DFT results

La2Ag2Zn15 in R-3m | r²SCAN | DOS at EF: 0.37 per eV per atom
La5Y3S8 in R-3m | r²SCAN | DOS at EF: 0.50 per eV per atom